{"compound": "single Co adatom at a close-packed step of Mo(110)", "method": "transition-state theory on PBEsol with r2SCAN+rVV10's prefactor", "remark": "the same calculation in r2SCAN+rVV10 missed its lab check on barriers; functionals disagree on its spin", "Γ_edge per path for hops along the step foot at 25 °C [s⁻¹]": 260, "Γ_edge per path for hops along the step foot at 100 °C [s⁻¹]": 27000, "Γ_edge per path for hops along the step foot at 250 °C [s⁻¹]": 5.2e+06, "Γ_edge per path for hops along the step foot at 400 °C [s⁻¹]": 9.6e+07}